Simulation summary

Q: What does r²SCAN+rVV10 give for AlSc3Te4Se2 in I41/amd?
A: The atomic volume is 28.1 A^3/atom.

Task: estimate the hybrid DFT (HSE06) result for GeH2TeO6 in P1.
Answer: computed Eg^dir 4.28 eV